First-principles data

Q: What does r2SCAN+DMFT at 600 K with a fixed double counting give for Ti₆CN₂ (space group P4₂/mnm) (double counting: fixed, kelvin: 600) (remark: with mostly assumed scattering)?
A: The paramagnetic DMFT electronic thermal conductivity at 600 K is 24.6 W/(m K).